{"compound": "Ta₂SiB", "space_group": "P6₃/mmc", "method": "N12", "enthalpy of formation [eV atom⁻¹]": -0.8}
{"compound": "FrKBr₂ (francium potassium bromide)", "space_group": "R3̄m", "method": "PET-MAD-S 1.6 (machine-learned potential)", "enthalpy of formation [eV atom⁻¹]": -2.0}
{"compound": "Fe₆TlGe (iron thallium germanide)", "space_group": "P4/mmm", "method": "MACE-MPA-0 (machine-learned potential)", "enthalpy of formation [eV atom⁻¹]": 0.2}
{"compound": "SnPd2Cu", "space_group": "Fm-3m", "method": "r2SCAN meta-GGA", "enthalpy of formation [eV atom⁻¹]": -0.4}
{"compound": "PdNa₂F₃Br", "space_group": "Amm2", "method": "HSE06 hybrid DFT", "remark": "doubtful: it includes the strain energy of another functional's geometry", "enthalpy of formation [eV atom⁻¹]": -1.9}
{"compound": "Y-Hf-In compound Y₂HfIn₃", "space_group": "P4/mmm", "method": "PET-OMAD-S (machine-learned potential)", "enthalpy of formation [eV atom⁻¹]": -0.4}
{"compound": "LaIr₂Al₂B (lanthanum iridium aluminum boride)", "space_group": "P4/mmm", "method": "RPA@r2SCAN", "enthalpy of formation [eV atom⁻¹]": -0.7}
{"compound": "CdHg₄Zn₃S₈ (cadmium mercury zinc sulfide)", "space_group": "P3m1", "method": "DFT-LDA", "enthalpy of formation [eV atom⁻¹]": -0.5}
{"compound": "AlHf₄C₂Se", "space_group": "P6̄m2", "method": "PET-OMAD-S (machine-learned potential)", "enthalpy of formation [eV atom⁻¹]": -1.0}
{"compound": "TaNbW₂C₃ (tantalum niobium tungsten carbide)", "space_group": "R3m", "method": "PET-MAD-S 1.6 (machine-learned potential)", "enthalpy of formation [eV atom⁻¹]": -0.3}
{"compound": "CdCa₃F₄Cl₄", "space_group": "Pm", "method": "DFT-LDA", "remark": "doubtful: it includes the strain energy of another functional's geometry", "enthalpy of formation [eV atom⁻¹]": -3.0}
{"compound": "SnPbSi", "space_group": "Imm2", "method": "DFT-LDA", "enthalpy of formation [eV atom⁻¹]": 0.2}